crystal & symmetry & system & lab value & method & remark & result \\
\hline
MnFe$_2$Co$_3$ & P4/mmm, #123 & - & - & DFT (PBEsol) & - & bulk modulus 215 GPa \\
Cd$_4$SeS$_3$ & Pmn2$_1$, #31 & (1 1 0) facet & - & r2SCAN+rVV10 & - & surface energy 0.52 J/m² \\
LaCr$_4$Al$_8$ & I4/mmm, #139 & - & - & r2SCAN meta-GGA & - & bulk modulus 93 GPa \\
V3GeC2 & P63/mmc & - & - & r2SCAN meta-GGA & - & volume 10.8 Å³ per atom \\
Co2B & I4/mcm & - & - & r2SCAN with spin-orbit coupling in second variation & - & orbital moment of the most magnetic atom in r2SCAN 0.044 μB \\
nickel tellurite & Pnma, #62 & - & - & spin-polarised G0W0@HSE06 & - & margin from the conduction edge up to the lowest empty d level by G0W0 from HSE06 0.00 eV \\
NiGeO2 & P21 & (100) surface & - & r2SCAN+U & - & surface energy 0.78 J/m² \\
CaBe2Ge2-type BaPt$_2$As$_2$ & - & (1 0 3) facet & - & r2SCAN meta-GGA & - & work function 3.72 eV \\
CaZn$_2$N$_2$ & P$\bar{3}$m1, #164 & - & - & r2SCAN meta-GGA & - & volume 12.2 Å³ per atom \\
rhombohedral germanium selenide & - & - & GeSe (Pnma): density = 5.6 g/cm³, cohesive energy = 642 kJ/mol, or 3.33 eV per atom (heats of formation) & r2SCAN+rVV10 & - & density 5.49 g/cm³; energy above competing phases 54 meV/atom; cohesive energy 3.57 eV/atom \\
RbDy$_2$CuSe$_4$ & Cmcm, #63 & - & - & HSE06 hybrid DFT & 4f levels left out & calculated least direct gap 1.95 eV \\
MgBeSe$_2$ & I$\bar{4}$2d, #122 & - & - & r2SCAN meta-GGA & - & calculated band gap 3.26 eV \\